First-principles data

Within r2SCAN+U, Cl2CoCu3H6O6 in #12 is found to have a ΔEf of -1.04 eV/atom.
The 99Ru Mössbauer spectrum of V2Ru3Zn in P4/mmm was studied in DFT-r2SCAN, where its site-averaged isomer shift δIS (rel. to Ru metal) equals -0.08 mm/s.
Within r2SCAN+rVV10, C5H8AgBrN2 in C2/c is found to have a c-axis hole mass mh,c of 3.5 m₀.
Within DFT-r2SCAN, BiO6Pt3 in #65 is found to have a volume of 12.7 Å3/atom.
Within DFT-r2SCAN, FeHfIrSc in #216 is found to have a Fermi-level DOS projected onto Sc 3d orbitals (per eV per Sc atom) of 0.12, a Fermi-level DOS projected onto Hf 5d orbitals (per eV per Hf atom) of 0.18, a Fermi-level DOS projected onto Fe 3d orbitals (per eV per Fe atom) of 0.41 and a Fermi-level DOS projected onto Ir 5d orbitals (per eV per Ir atom) of 0.15.
Ge2Se5Tl2 in #15 was studied in r2SCAN+rVV10, where its distance between the nearest germanium and selenium atoms equals 2.28 Å and its distance between the nearest thallium and selenium atoms equals 3.11 Å.
Within DFT-r2SCAN, La2PtRhSi4 in #38 is found to have a ρ of 7.45 g cm⁻³.
Within r2SCAN shifted to the HSE06 gap, Bi2Li4O5 in #2 is found to have a direct optical absorption onset E_onset at 1 μm⁻¹ of 3.62 eV, a calculated absorption threshold measured from the band-gap energy of 0.07 eV, a direct optical absorption onset E_onset at 10 μm⁻¹ of 3.97 eV, an α at 589 nm (direct transitions only) of 0.00 per μm and a maximum theoretical PV efficiency for a 0.5-micrometer-thick absorber (direct absorption only) of 0.8 %.
IrNi8S8 in #225 was studied in DFT-r2SCAN, where its fractional change in magnetic moment per fractional change in volume equals 1.13 and its bulk modulus of elasticity equals 138 GPa.
Within DFT-r2SCAN, Ag2Ge3Y2 in #63 is found to have a Vzz(Ag) of -2.52 ×10²¹ V/m² and an EFG asymmetry (Ag) of 0.61.
Within DFT-r2SCAN, Eu(HF2)2 in Fddd is found to have a europium 5d occupation number per atom of 0.5, a VBM-referenced center of mass of the occupied Eu 5d partial DOS of -8.42 eV, a europium 4f occupation number per atom of 7.0, a VBM-referenced center of mass of the occupied Eu 4f partial DOS of -0.06 eV, a hydrogen 1s occupation number per atom of 0.1 and a VBM-referenced center of mass of the occupied H 1s partial DOS of -11.94 eV.
HfZr4Ru in C2/m was studied in DFT-r2SCAN, where its DOS at the Fermi level (SOC included) equals 0.66 per eV per atom and its E_coh with spin-orbit coupling equals 5.96 eV/atom.
Sc6SnBi2Te3 in C2/m was studied in r2SCAN+rVV10, where its volume equals 25.8 Å3/atom.
ordered LaAuSn0.5Ge0.5 in #156 was studied in DFT-r2SCAN, where its shear modulus equals 37.0 GPa, its modulus of elasticity in tension equals 95.7 GPa, its Poisson ratio (ν) equals 0.29, its ρ equals 9.45 g cm⁻³, its bulk modulus of elasticity equals 71.0 GPa and its AU equals 0.68.
Within r2SCAN+rVV10, TiC2N6H12F6 in #12 is found to have a splitting of the top two valence bands of 0.16 eV.
MnRuV4 in #123 was studied in DFT-r2SCAN, where its electronic DOS at the Fermi energy equals 0.45 per eV per atom.